We ran ωB97X-D3(BJ) on gaseous PhNO2⁻ (doublet, anion of: nitrobenzene) and found that its N Hirshfeld spin population is 0.24, its Hirshfeld spin population of the carbon atom with no attached hydrogen is 0.04, its minimum Hirshfeld spin population on a single CH group is -0.03 and its Hirshfeld spin pop. per CH group (max) is 0.15.